Calculated properties

## Os₃Si (#225), keeping the Mo₃Si lattice
GGA-PBE results
average nearest-neighbor distance: 2.685 angstrom
Os-site bond length averaged over the 8 nearest neighbours: 2.685 angstrom

## GeSb (Fm-3m), +3% biaxial strain in the (001) plane
r2SCAN meta-GGA results
density of states at the Fermi level: 0.491 states/eV per atom
average vF: 13.95 10⁵ m/s
E(ε) − E(0): 21.53 meV/atom
average in-plane stress (tensile positive): 4.188 GPa